First-principles data

Task: estimate the ωB97X-D3(BJ) result for gaseous Co(EtCp)(OH)⁺ (singlet, cation of: (ethylcyclopentadienyl)(hydroxo)cobalt) (remark: a ground state's spin is unsure).
Answer: Hirshfeld charge on the Co atom 0.39 e, Hirshfeld charge on the ethylcyclopentadienyl ligand 0.66 e and Hirshfeld charge on the hydroxo ligand -0.05 e

Q: What does ωB97X-D3(BJ) give for gaseous Co(tBu-dad)2⁻ (triplet, anion of: bis(1,4-di-tert-butyl-1,4-diazabutadiene)cobalt)?
A: The Hirshfeld charge on the Co atom is 0.32 e, the least positive Hirshfeld charge on one 1,4-di-tert-butyl-1,4-diazabutadiene ligand is -0.93 e, the most positive Hirshfeld charge on one 1,4-di-tert-butyl-1,4-diazabutadiene ligand is -0.39 e, the Hirshfeld spin population on the Co atom is 2.51, the lowest Hirshfeld spin population on one 1,4-di-tert-butyl-1,4-diazabutadiene ligand is -0.76 and the highest Hirshfeld spin population on one 1,4-di-tert-butyl-1,4-diazabutadiene ligand is 0.25.

Q: What does ωB97X-D3(BJ) give for gaseous CoCp(NCMe)⁻ (doublet, anion of: (acetonitrile)(cyclopentadienyl)cobalt)?
A: The Hirshfeld charge on the Co atom is 0.01 e, the Hirshfeld charge on the cyclopentadienyl ligand is -0.49 e, the Hirshfeld charge on the acetonitrile ligand is -0.51 e, the Hirshfeld spin population on the Co atom is 1.13, the Hirshfeld spin population on the cyclopentadienyl ligand is 0.05 and the Hirshfeld spin population on the acetonitrile ligand is -0.18.